We ran r2SCAN on manganese diffusion by exchange with a vacancy in tetragonal iridium dioxide (#136) (occupying the Ir lattice site, associated with a missing Ir atom) and found that its Bader charge of Mn in the lowest-energy configuration is 1.97 e, its Mn magnetic moment in the lowest-energy configuration is 2.65 μ_B, its defect relaxation volume in the ground state is -7.6 Å3 and its shortest Mn-O distance in the lowest-energy state is 1.79 Å. When the point defect Mn_i in hexagonal titanium diboride (#191) is calculated with r2SCAN, the Mn Bader charge is -0.01 e, the Mn magnetic moment is 0.71 μ_B, the V_rel is 16.4 Å3, the nearest Mn–Ti separation is 1.79 Å and the nearest Mn–B separation is 1.94 Å. We ran r2SCAN on Mn substituting for C in C2 Si1 Ti3 (P6$_3$/mmc) and found that its Mn Bader charge is -0.58 e, its Mn magnetic moment is 1.17 μ_B, its V_rel is 9.1 Å3, its nearest Mn–Ti separation is 1.96 Å and its nearest Mn–C separation is 2.12 Å.